r²SCAN molecular dynamics predicts that one impact of a neutral 5 eV O atom on rearranged form of amorphous SiO2 with F (incident along the normal, aimed at a point 0.1 Å from the highest Si atom, on a line that passes 0.89 Å from F 0.8 Å above the top and 0.10 Å from Si 0.4 Å below the top, slab at 0 K, depths below the host's highest atom, negative above it) (remark: the total energy wasn't well conserved; one trajectory, not a mean; a learned potential made the glass) has a projectile's kinetic energy 66.5 fs into the simulation of 0.40 eV, a projectile's kinetic energy 92.8 fs into the simulation of 0.68 eV, a projectile's kinetic energy 118.5 fs into the simulation of 0.60 eV, a projectile's kinetic energy 156.3 fs into the simulation of 0.22 eV and a projectile's kinetic energy 198.7 fs into the simulation of 0.07 eV.
r²SCAN+rVV10 predicts that the reaction B-C + HBr → B-Br + H-C of one molecule with one B-C bond in a-SiBCN containing 8 at.% H (Si28B24N54C8H10 cell) (single representative site, B-C length 1.65 Å, attacked B coordination 2 N + 1 C, leaving C coordination 3 B + 1 Si, angles at C of 103, 113 and 117 deg to the bond) (remark: this method missed its lab check on reaction energies; the glass is a bond-switching model; this glass's gap and easiest reactions may be those of defects; the molecule splits at another bond first) has an energy change on reaction, starting from the free gas and the gas-free glass (negative when favoured) of -0.86 eV.
r²SCAN+rVV10 predicts that the etch step *Ti + *OH + HF(g) + NH3(g) → *Ti-F + H2O(g) + NH3(g) (HF turning OH into H2O, with NH3 as the proton's relay, with its F going to Ti) on (001) face of tetragonal SrTiO3, SrO-terminated and hydroxylated, with 3.3 OH bridging pairs of Sr and 3.3 lattice OH per nm² (1.21 nm² surface cell) (remark: not checked against measurements; a higher saddle may lie on the way; the saddle covers only a later part of the step; the saddle covers only part of the step; the surface is metastable, as it has a lower form) has an energy barrier of the back reaction from the adsorbed products of 0.11 eV.
r²SCAN ΔSCF on r²SCAN+rVV10 geometries gives a surface O atom (bonded to H and 2 Al; donating an H bond to O; level with the adsorbate-free surface's top heavy atom) beside reacted acetic acid (split into C2H3O2 (on Al) and H (on O)) on bare amorphous Al2O3 (coverage 0.90 per nm²) (remark: one small patch, and a learned potential made the glass; other products may be lower) a BE(O 1s) relative to E_vac of the surface prior to adsorption (single-line experimental calibration) of 537.83 eV, an O 1s core-level shift with respect to the substrate line of 0.96 eV, a ΔBE_initial(O 1s) vs. substrate peak of 0.40 eV and a final-state component of the O 1s CLS (referenced to the substrate line) of 0.56 eV.